Computed values

crystal, space group, system, method, remark, result
copper (Cu), Fm-3m, "substitutional Ru-S pair (both on Cu sites), 108-site supercell, 4.48 Å apart, on lattice sites 4.37 Å apart, sharing 2 host neighbours", r2SCAN, -, change in relaxation volume upon pair formation -0.5 Å3; maximum displacement d_max of the host atoms 0.05 Å; net Bader charge of ruthenium -0.25 e; minimum Ru-Cu distance 2.55 Å; displacement of Ru from the ideal lattice site 0.01 Å; net Bader charge of sulfur -0.75 e
a-In–Ga–Zn–O with cation ratio In:Ga:Zn = 1:3:2, -, "O atom (bonded to 1 In and 3 Zn; 2.82 Å from the defect) at interstitial H (charge -1; as a hydroxyl; nearest metals Ga at 2.4 Å, Zn at 2.6 Å, In at 2.9 Å, Zn at 3.0 Å and Zn at 3.0 Å)", r2SCAN, "not checked against measurements; a learned potential made the glass; metals trap two of the electrons, and in HSE06 such forms are almost never as stable as charge +1; includes a lasting rearrangement of the glass; without the cell's charged background, about 0.2 eV higher per unit of positive charge; with the core hole its sign may differ", initial-state O 1s core-level shift (CLS) from the mean O binding energy in the defect-free film -0.32 eV; initial-state ΔBE(O 1s) vs. the same atom without the defect -0.36 eV
aqueous-phase reaction of F⁻ with Ge(SiH3)2(OH)-H (SiGe cluster model) that breaks the Ge-H bond, -, "3 further explicit waters, etchant at 1 mol/L, associative path", ωB97M-V/SMD//B3LYP-D4, this method missed its lab check; ωB97M-V's barriers for Ge and SiGe are far above those from measured etch rates, "electronic part (gas phase) of the Gibbs activation barrier at 25 °C 10.6 kJ mol⁻¹; solvation contribution to the Gibbs free energy of activation (implicit solvent, 25 °C) 75.6 kJ mol⁻¹; ΔZPE‡ at 25 °C -1.3 kJ mol⁻¹; thermal enthalpy term in the activation free energy at 25 °C -4.3 kJ mol⁻¹; entropic barrier −TΔS‡ at 25 °C 64.5 kJ mol⁻¹"
diamond cubic Si, Fd-3m, "Ag on Si's site next to interstitial H, charge -1, Cs symmetry, local vibrational mode: the 2nd highest of 2", r2SCAN, -, "harmonic wavenumber 1209 cm^-1; ω_harm (64-site cell, 1 k-point) 1173 cm^-1; harmonic frequency with the defect's H replaced by D 868 cm^-1; harmonic wavenumber for ²⁸Si → ³⁰Si substitution at a site 1.55 Å from the H atom of the defect 1208 cm^-1"
a Ge dangling bond (backed by three Ge) with added F near the interface of HfO2 on Ge(001), -, "0.4 Å into the Ge from interface 1, the upper (001) face of Ge against HfO2", r2SCAN, "one site in one model; the site was built around H, so may be tight; a lower structure may be missing; not checked against measurements", "energy gain on capture of a free F atom (positive if bound) without change of the charge state 0 5.10 eV; energy gained on binding a free fluorine atom when the Fermi level lies at the valence band maximum of germanium 5.02 eV; dissociation energy to release a free F atom with the Fermi level at midgap of Ge (positive if bound) 4.89 eV; F detachment energy to a free atom (electron chemical potential at the Ge conduction band bottom, positive if bound) 4.76 eV"
H at the Σ5 (210)[001] symmetric tilt grain boundary in fcc Ir, -, one solute atom per 0.83 nm², r2SCAN, not checked against measurements; the fracture surfaces are metastable, "solute energy at the most stable free-surface site on either side of the fracture, relative to interstitial solution in bulk Ir (negative = segregates) -1.85 eV"
amorphous In-Ga-Zn oxide (In:Ga:Zn = 5:1:3), -, "O atom (bonded to 3 In and 1 Zn; 3.26 Å from the defect) at an O vacancy (charge +2; the missing O was bonded to 1 In, 1 Ga and 2 Zn; nearest metals Zn at 2.0 Å, Zn at 2.3 Å, In at 2.6 Å, Ga at 2.9 Å and Ga at 3.2 Å)", LAK on r2SCAN geometries, such values missed their lab check; a learned potential made the glass; includes a lasting rearrangement of the glass, C_Q (e²qQ/h) of ¹⁷O 2.25 MHz
gas-phase reaction SiCl2 → SiCl + Cl, -, -, a collision-limit estimate on ωB97M(2)//PBE0-D3(BJ), not checked against measurements, upper bound on log10(k∞/s⁻¹) at 200 °C -31.9; upper bound on log10(k∞/s⁻¹) at 300 °C -23.5; upper bound on log10(k∞/s⁻¹) at 400 °C -17.6
Al, Fm-3m, "jump of one solute V atom into a neighboring Al vacancy, 2.83 Å jump with fractional vector 0, 0.5, 0.5", r2SCAN, not checked against measurements; sensitive to the k-points; not relaxed in its magnetic state, migration energy E_m 1.47 eV
underdense amorphous InGaZnO4 of density 5.53 g/cm³, -, "O atom (bonded to 2 In and 2 Zn at 1.98 to 2.20 Å), defect-free, quenched sample 7", r2SCAN, such values missed their lab check; a learned potential made the glass, C_Q (e²qQ/h) of ¹⁷O 1.27 MHz; asymmetry η_Q of the quadrupole coupling tensor 0.55
"hydroxylated monoclinic ZrO2(-111), with 4.5 bridging OH per nm²", -, "reaction O-H* + Hf(NEtMe)4 → O-Hf(NEtMe)3* + HNEtMe (Hf(NEtMe)4 = tetrakis(ethylmethylamido)hafnium), 1.33 nm² cell", ωB97M-V//r2SCAN+rVV10, not checked against measurements, "reaction energy with the products still adsorbed, referenced to the separated reactants -4.91 eV; ΔE_rxn (separated reactants → separated products) -3.34 eV; desorption energy E_des of the gas-phase product 1.57 eV"
interstitial H near the interface of nitrided SiO2 on 4H-SiC(11-20), -, "5.5 Å into the amorphous SiO2 from interface 1, bonded to 1 O at charge +1, bonded to 1 Si at charge -1, Fermi level at the VBM of 4H-SiC, against H2 molecules", HSE06, one site in one model; not checked against measurements, formation energy (q = 0) 2.27 eV
orthorhombic Pca2_1 ZrO2 with Gd and Si on 12.5% and 6.25% of the cation sites and compensating V_O on 3.12% of the O sites, -, "stress-free, one quasi-random Zr26Gd4Si2O62 cell", r2SCAN+rVV10, not checked against measurements; the polar phase is strongly distorted, "Hill bulk modulus, B_H 185 GPa; Hill-averaged shear modulus 79 GPa"
bare amorphous HfO2, -, "top Hf atom (originally bonded to 5 O) carrying 3 OCH3 (the surface has 3 H on its O atoms), 1.19 nm² cell", r2SCAN+rVV10, one patch of a glass that a learned potential made, net Bader charge on the Hf atom 2.70 e; Σq_Bader over the ligands -2.06 e; distance the Hf atom is displaced outwards 0.28 Å; smallest bond length linking the hafnium atom to the surface 1.96 Å; no. of Hf-surface bonds left 4
CH2F2* dissociation to CHF2* + H* at the (111) surface of rhodium, -, -, r2SCAN+rVV10//rev-vdW-DF2, the same calculation in rev-vdW-DF2 missed its lab check; the slab's lower magnetic state isn't used, "activation energy from the adsorbed reactant 0.61 eV; apparent activation barrier, referenced to the gas-phase reactant 0.27 eV"
Lu-doped wurtzite GaN with Lu on 50% of cation sites, -, "stress-free, one quasi-random Ga24Lu24N48 cell, single domain", r2SCAN+rVV10, -, "clamped-ion piezoelectric coefficient e33 -0.67 C m⁻²; e33, ionic part 3.07 C m⁻²; clamped-ion elastic stiffness constant c33 318 GPa"
wurtzite ZnO with Na on 8.33% of the cation sites and Y on 8.33% of the cation sites, -, "stress-free, one quasi-random Zn40Na4Y4O48 cell, single domain", HSE06, the same calculation in r2SCAN+rVV10 missed its lab check, "33 component of the piezoelectric strain tensor d 19.5 pm/V; 31 component of the piezoelectric strain tensor d -8.6 pm/V; 15 component of the piezoelectric strain tensor d -11.0 pm/V; d33,f (clamped film, along c) 9.21 pm/V"
(101)-oriented α-cristobalite SiO2 with a single-silanol surface concentration of 4.9 × 10¹⁴ cm⁻², -, "Al atom (in C3H9AlNO; bonded to O and N, and to 2 O of the surface) of the adsorbed product of the step O-AlMe(OiPr)* + NH3 → O-Al(NH2)(OiPr)* + CH4 (earlier: AlMe2(OiPr) monomer binds at O-H and loses Me as CH4), coverage 0.61 per nm²", HSE06 ΔSCF on r2SCAN+rVV10 geometries, not checked against measurements; the product may have lower forms, shift in aluminum 2p3/2 binding energy from that of aluminum bonded to O and 2 C in dimethylaluminium isopropoxide vapour 0.50 eV
rutile TiO2 with 1 Ge for Ti in 8 formula units, -, "(110) film at -2% biaxial strain, space group C2/m", r2SCAN+rVV10, not checked against measurements; for one orientation of the dopants, average bond length at the Ti sites 1.923 Å; length of the shortest bond to any titanium atom 1.845 Å; effective coordination number (ECoN) of Ti 5.7; maximum displacement of titanium atoms from their ideal sites 0.19 Å; average bond length at the Ge sites 1.884 Å; length of the shortest bond to any germanium atom 1.880 Å
hafnium monosilicide (HfSi), Pnma, -, PBEsol, not checked against measurements, unbound Schottky defect formation energy per f.u. 4.69 eV; E_f of an antisite pair at infinite separation 8.11 eV; formation energy of an Hf Frenkel pair (isolated vacancy and interstitial) 11.42 eV; formation energy of an Si Frenkel pair (isolated vacancy and interstitial) 6.88 eV
In2O3 (amorphous), -, "O atom (bonded to 4 In; 3.86 Å from the defect) at interstitial H (charge -1; as a hydroxyl; nearest metals In at 2.6 Å, In at 2.6 Å, In at 2.8 Å, In at 2.9 Å and In at 3.0 Å)", r2SCAN, "such values missed their lab check; a learned potential made the glass; it may ionize in a larger cell; metals trap two of the electrons, and in HSE06 such forms are almost never as stable as charge +1; includes a lasting rearrangement of the glass; the sign means little, as η is near 1", C_Q (e²qQ/h) of ¹⁷O -1.94 MHz; asymmetry η_Q of the quadrupole coupling tensor 0.96
F_O in the Pt(111)/a-Al2O3/Pt(111) stack, -, "2.5 Å from the electrode's outer plane at interface 1, at a site bonded to 2 Al + 1 Pt, 9.9×10¹³ per cm²", HSE06, one site in one model; run without spin; only its sign was checked against measurements, electron barrier shift (positive for an increase in effective work function) -0.16 eV
SiBrCH3 adsorbed on the W (110) facet, -, -, rev-vdW-DF2, "this method missed its lab check; some starts fell apart, so it may be short-lived", "E_form using CH4, SiH4, HBr and H2 gases as references 0.41 eV"
the reaction RuO(MeCp)* → Ru(MeCp)* + O* on Ru(0001), -, -, harmonic transition-state theory on rev-vdW-DF2, this method missed its lab check on barriers, "log10(k_f/s⁻¹) at 200 °C 11.1; log10(k_f/s⁻¹) at 300 °C 11.4; log10(k_f/s⁻¹) at 400 °C 11.6; lg(k_rev/s⁻¹) at 300 °C, site-normalised, unit coverages 5.5"